Computed values

Crystal & Space group & Case & Functional & Remark & Result \\
\hline
reaction NiCp2(g) + 25 O3(g) → Ni(s) + 10 CO2(g) + 25 O2(g) + 5 H2O(g) & - & - & optB88-vdW//rev-vdW-DF2 & this method missed its lab check, putting depositions too far uphill & electronic energy change of the reaction, ΔE -87.87 eV; Gibbs reaction energy at 200 °C, all gases at 1 bar each -96.92 eV; Gibbs reaction energy at 300 °C, all gases at 1 bar each -98.92 eV; Gibbs reaction energy at 400 °C, all gases at 1 bar each -100.86 eV \\
ordered Hf0.5Zr0.5O2 & #7 & substitutional La impurity at the Zr site neighboring an O-site vacancy (LaZr–VO), at an O site coordinated by 1 Hf and 2 Zr (mean distance 2.11 Å), magnetic moment 1 μB in charge state +2 and 0 μB in charge state +1 & HISS & the host itself traps this carrier about as well; this method missed its lab check & (+1/+2) CTL above the VBM 0.86 eV; (+1/+2) CTL below the CBM 5.64 eV \\
corundum (Al2O3) & - & substitutional Rh impurity at the Al site (RhAl), charge +2, spin 1, about C1 symmetry, nucleus: O with 3 Al at 1.88 to 2.03 Å and 1 Rh at 1.94 Å, 1.94 Å from the atom with the most spin & PBEsol on HSE06 geometries & - & isotropic ¹⁷O HFCC -2.62 MHz; ¹⁷O dipolar hyperfine coupling T (A∥ = a_iso + 2T) -7.78 MHz; site spin magnetisation (Voronoi-cell integration) 0.091 electrons \\
reaction 8/3 CoAl(s) + Co(tmeda)Cl2(g) → 2 AlN(s) + 11/3 Co(s) + 2 C(s) + 1/3 [AlCl3]2(g) + 4 CH4(g) & - & tmeda: tetramethylethylenediamine & optB88-vdW//rev-vdW-DF2 & this method missed its lab check, putting depositions too far uphill & electronic energy change of the reaction, ΔE -7.35 eV; Gibbs reaction energy at 200 °C, all gases at 1 bar each -9.86 eV; Gibbs reaction energy at 300 °C, all gases at 1 bar each -10.29 eV; Gibbs reaction energy at 400 °C, all gases at 1 bar each -10.71 eV \\
the Si adatom on Si-terminated C11b MoSi2(101) & - & ideal cut, lowest-energy termination & r2SCAN & not checked against measurements; this ideal face wouldn't be stable in equilibrium & Vineyard pre-exponential factor of the jump rate across [010] 4.9 THz; abs(ν‡), imaginary mode at the transition state, across [010] 2.7 THz \\
solid Co(tBu-amd)2 & - & molecular crystal, space group Aea2, 2 formula units per primitive cell & r2SCAN-D4//rev-vdW-DF2 & the same calculation in rev-vdW-DF2 missed its lab check on differences between like compounds; melting and decomposition are ignored; this method overstates metal-organics' vapor pressures, on average over tenfold; a very soft mode may overstate the entropy and pressure & vapour pressure at 25 °C expressed as log₁₀(p/Pa) 0.8; vapour pressure at 50 °C expressed as log₁₀(p/Pa) 2.3; vapour pressure at 100 °C expressed as log₁₀(p/Pa) 4.6; vapour pressure at 150 °C expressed as log₁₀(p/Pa) 6.4 \\
bare TiN(100) & - & surface Ti atom (bonded to 5 N, and to O of the adsorbate; 0.1 Å below the adsorbate-free surface's top heavy atom; one of 3 alike) beside intact adsorbed Si(OEt)4, coverage 0.86 per nm² & RPBE ΔSCF on r2SCAN+rVV10 geometries & its lab check passed, but had no case like this & EB(Ti 2p3/2) − EB(substrate Ti 2p3/2) 0.12 eV \\
fluorinated wurtzite ZnO(10-10), with 11.9 F per nm² & - & surface Zn atom (bonded to 2 F and O, and to Cl of the adsorbate; 1.3 Å below the adsorbate-free surface's top heavy atom) beside reacted HCl (split into Cl (on Zn) and H (on O)), coverage 0.75 per nm² & HSE06 ΔSCF on r2SCAN+rVV10 geometries & its lab check passed, but had no case like this; the surface is metastable, as it has a lower form; other products may be lower & EB(Zn 2p3/2) − EB(substrate Zn 2p3/2) 0.97 eV \\
SiO2 (amorphous, surface OH: 4.1 nm⁻²) & - & band of the bend of CH bonded to two C and Ru (mixed with the C-C stretch of CH bonded to two C and Ru; the 2nd highest in wavenumber of 4 such; 2 modes per cell) at the reacting site before the step O-H* + O-Ru(C5H5)* → (O)2Ru* + CpH (earlier: RuCp2 binds at O-H and loses Cp as CpH), 1.5 nm² supercell & r2SCAN+rVV10 & one small patch, and a learned potential made the glass & weight of the assigned motion in the band 79 % \\
reaction IrCl(CO)3* + Al* → Ir(CO)3* + AlCl* on Al/Ir-terminated IrAl(110) precovered with 3.9 Al per nm² & - & 1.02 nm² surface supercell & r2SCAN+rVV10//rev-vdW-DF2 & the same calculation in rev-vdW-DF2 missed its lab check on clean surfaces' barriers; an adsorbed state may be short-lived; it may split as it lands; only an estimate, as no saddle converged; the top lies below the separated reactants or products & transition-state energy relative to the separately adsorbed reactants -0.22 eV \\
fluorinated (001)-oriented m-HfO2 slab with 7.6 bridge-bonded F atoms per nm² & - & surface O atom (bonded to O and 3 Hf; 2.8 Å below the adsorbate-free surface's top heavy atom) beside reacted F2 (split into 2 × F (on Hf)), adsorbate coverage of 0.95 per nm² & PBEsol ΔSCF on r2SCAN+rVV10 geometries & its lab check passed, but had no case like this; one of several forms of this termination; the surface is metastable, as it has a lower form; other products may be lower; less sure, as electrons probably drifted into a level that the hole pulls down & BE(O 1s) relative to E_vac of the surface prior to adsorption (single-line experimental calibration) 539.48 eV; EB(O 1s) − EB(substrate O 1s) 2.97 eV \\
interstitial O atom in the vicinity of the a-Al2O3/a-InGa3Zn2O8 interface & - & 1.9 Å into the amorphous InGa3Zn2O8 from interface 1, bonded to 2 Ga + 1 Zn at charge +1, bonded to 1 Ga + 1 In + 1 Zn at charge -2 & HSE06 & one site in one model; a metastable level; includes a wider rearrangement of the stack; the defect moves or rebonds away from this site; not converged with the cell's size; its depth differs with its charge; this method missed its lab check & (-1/-2) charge transition level above the VBM of amorphous InGa3Zn2O8 1.02 eV; (-1/-2) charge transition level below the CBM of amorphous InGa3Zn2O8 1.84 eV; (-1/-2) charge transition level above the VBM of amorphous Al2O3 0.77 eV; (-1/-2) charge transition level below the CBM of amorphous Al2O3 4.67 eV \\
O vacancy with added NH near the interface of HfO2/SiO2 on Si(001) & - & 0.1 Å inside the amorphous SiO2 layer from interface 1, the top (001) Si face & HSE06 & one site in one model; not checked against measurements & binding energy of NH at the defect relative to a free NH radical (positive if bound), same charge 0 before and after 5.23 eV; NH removal energy to a free NH radical with EF at the silicon valence-band maximum 5.23 eV; E_bind (gas-phase NH radical reference, >0 = bound), EF at midgap of Si 5.23 eV; energy to remove the bound NH as a free radical, with EF at the CBM of Si 5.23 eV \\
Al(CH3)3 adsorbed on Al/Sc-terminated Al3Sc(111) precovered with 2.5 (MeCp) per nm² & - & 2.03 nm² surface supercell & RPBE//rev-vdW-DF2 & the same calculation in rev-vdW-DF2 missed its lab check on clean surfaces; the surface itself rearranges; may include a further rebuilding of the surface & binding energy to the surface (negative if bound) 0.17 eV \\
gaseous HfCp2Br2 & - & name: dibromobis(cyclopentadienyl)hafnium & G0W0@ωB97X-D3(BJ)//ωB97X-D3(BJ) & not checked against measurements & negative of the energy of occupied level 7 relative to vacuum, counted from the highest, degenerate levels grouped 11.0 eV; negative of the energy of occupied level 8 relative to vacuum, counted from the highest, degenerate levels grouped 13.5 eV; negative of the energy of occupied level 9 relative to vacuum, counted from the highest, degenerate levels grouped 13.6 eV; negative of the energy of occupied level 10 relative to vacuum, counted from the highest, degenerate levels grouped 14.2 eV; negative of the energy of occupied level 11 relative to vacuum, counted from the highest, degenerate levels grouped 14.5 eV; negative of the energy of occupied level 12 relative to vacuum, counted from the highest, degenerate levels grouped 18.0 eV \\
fragmentation pathway [PCl2(NiPr2)]⁺ → PCl(NiPr2) + [Cl]⁺ (gas phase) & - & - & ωB97M-V//ωB97X-D3(BJ) & not checked against measurements; the ion is at best metastable & 0 K dissociation energy 8.16 eV \\
a-InGaZnO (In:Ga:Zn = 1:3:6) & - & Ga atom (with a share of the trapped electrons; neighbours O at 1.86, 1.91 and 1.93 Å; nearest metal Ga at 2.43 Å; 2.82 Å from the defect) at an O vacancy holding one H (charge -1; as H on metal; the missing O was bonded to 1 Ga and 3 Zn; nearest metals Zn at 1.9 Å, Zn at 2.0 Å, Ga at 2.1 Å, Zn at 2.7 Å and Ga at 2.8 Å) & r2SCAN & a learned potential made the glass; metals trap two of the electrons, and in HSE06 such forms are almost never as stable as charge +1 & change in s-orbital occupation in the atomic sphere relative to the same atom in the defect-free structure 0.10 \\
alpha-quartz GeO2 & - & substitutional Hf impurity at the Ge site (HfGe), charge +1, spin 1/2, about C1 symmetry, nucleus: Ge with 4 O at 1.72 to 1.74 Å, 4.33 Å from the atom with the most spin & HSE06 & the isotropic part lacks core polarization & smallest-magnitude principal value of the ⁷³Ge hyperfine tensor 1.45 MHz; intermediate-magnitude principal value of the ⁷³Ge hyperfine tensor 1.54 MHz; principal ⁷³Ge HFCC of greatest magnitude 1.58 MHz \\
the gas-phase ion-pair formation e⁻ + NbCl5(C2H4) → NbCl5⁻ + C2H4⁺ + e⁻ & - & - & r2SCAN-D4//ωB97X-D3(BJ) & not checked against measurements & thermodynamic threshold energy at 0 K 7.44 eV \\
amorphous In-Ga oxide (In:Ga = 1:2) & - & O atom (bonded to 3 In and 1 Ga; to 2 In and 2 Ga without the defect; 3.55 Å from the defect) at an O vacancy (charge 0; the missing O was bonded to 3 Ga; nearest metals Ga at 1.6 Å, Ga at 2.0 Å, Ga at 2.1 Å, In at 3.3 Å and Ga at 3.4 Å) & r2SCAN & such values missed their lab check; a learned potential made the glass; includes a lasting rearrangement of the glass & ¹⁷O QCC (C_Q) 2.57 MHz; electric field gradient asymmetry parameter 0.58 \\
FeSi-type RuSi & - & Li at an interstitial site (Li_i) & DD-RSH-CAM & this charge state isn't settled & nearest-neighbour Li–Si distance, charge state -1 2.04 angstrom \\
interfacial S at coincident Mo(110)/w-AlN(000-1) (N-terminated) & - & 1 solute per 0.84 nm², 6:5 surface unit cell match, twist angle 19.5°, AlN strain 1.4% and -0.6% & r2SCAN & this method missed its lab check; an idealized interface, with no sites tried inside the AlN & Rice-Wang embrittlement energy per solute atom, signed negative for embrittlers and positive for cohesion enhancers, solute ending up on the Mo fracture surface -2.16 eV; ΔW_sep per unit area, solute staying with the Mo slab on separation -0.41 J/m2 \\
Ti2N & #136 & one I atom captured by the Ti monovacancy, I environment: 8 Ti + 2 N, off-lattice host N & r2SCAN & - & partial charge on iodine from Bader analysis -0.99 e; iodine atomic volume V from Bader partitioning 26.3 Å^3 \\
a-Si2N2O terminated by NH2 (1.7 nm⁻²), OH (3.4 nm⁻²) and NH (3.4 nm⁻²) & - & O atom (bonded to N of the surface; accepting an H bond from O) of reacted O3 (split into O2 (on Si) and H2NO (with NH2 from the slab, with no bond to the surface)), adsorbate coverage of 0.85 per nm² & PBEsol ΔSCF on r2SCAN+rVV10 geometries & its lab check passed, but had no case like this; one small patch, and a learned potential made the glass; the surface is metastable, as it has a lower form; other products may be lower; less sure, as electrons probably drifted into a level that the hole pulls down & BE(O 1s) relative to E_vac of the surface prior to adsorption (single-line experimental calibration) 538.39 eV; EB(O 1s) − EB(substrate O 1s) 2.05 eV \\